Simulation summary

formula; method; height of Si above the clean surface's top atoms [Å]; displacement of Si from the lattice site [Å]; distance from Si to the nearest Al [Å]; distance from Si to the nearest Ni [Å]; Bader charge of Si [e]; largest displacement of a host atom [Å]
NiAl(110) slab with one Si atom substituted at the Ni site 4.2 Å below its Al/Ni-terminated surface; rev-vdW-DF2; -4.01; 0.14; 2.57; 2.66; -1.46; 0.20